Simulation summary

Crystal & Symmetry & Functional & ΔH$_{f}$ [eV per atom] \\
\hline
Co$_{4}$Pt$_{5}$ intermetallic & I4/mmm, tetragonal & r2SCAN & -0.10 \\